First-principles data

* B1-phase Al$_{0.67}$Sc$_{0.33}$N with Zn occupying 4.17% and Si occupying 4.17% of cation sites, stress-free, one quasi-random Al28Sc16Si2Zn2N48 cell: r²SCAN+rVV10 effective coordination number of Si 5.7, mean bond length of Si 1.962 Å, effective coordination number of N 5.7, mean bond length of N 2.089 Å